Computed values

compound	symmetry	system	measured	functional	result
δ-GeS₂	I4₁/acd	-	GeS2 (amorphous): bulk modulus 13.5 GPa	r2SCAN+rVV10	bulk modulus 18 GPa
WO	Cccm	-	-	r2SCAN+U	largest atomic moment 1.58 μB; magnetisation 0.00 T; size of the spin polarisation at Fermi level 0.00 %; lead of parallel spins over the best other order -355 meV per magnetic atom
CaLa₂Si₂S₂ (011̄2) surface	R3̄m	-	-	r2SCAN meta-GGA	surface energy 0.9 J/m²
wurtzite InN	P63mc	(21-30) surface	-	r2SCAN+rVV10	surface energy 1.7 J/m²
Ca₃C₆P₂	P3̄m1	-	-	r2SCAN meta-GGA	magnetic moment 0.0 μB per atom
ScZr₂Nb₅Cu₄ intermetallic	P4/mmm	spin-orbit: if heavy	-	linear response in r2SCAN	electron-phonon coupling λ 0.97
IrSiP	Pmn2₁	-	-	r2SCAN meta-GGA	density 9.16 g/cm³; energy above competing phases 82 meV/atom; cohesive energy 5.70 eV/atom
MnCo₂Ni intermetallic	Fm3̄m	-	-	r2SCAN meta-GGA	formation energy 0.0 eV per atom
Rb₁₁Ag₃O₅ (rubidium silver oxide)	R3m	-	-	r2SCAN+rVV10	volume 26 Å³ per atom
Sc5Ta2B12	Immm	(112) surface	-	r2SCAN meta-GGA	surface energy 2.8 J/m²
Rh₂HgZnIn₄ intermetallic	P4₂/m	-	-	HSE06 hybrid DFT	density 9.01 g/cm³; energy above competing phases -8 meV/atom
KYTe₄ (potassium yttrium telluride)	P4/nbm	start: r²SCAN, carriers: electrons	-	G₀W₀@r2SCAN, with spin-orbit coupling where it matters, averaged at 300 K, over all directions	mean electron mass by G0W0 0.60 mₑ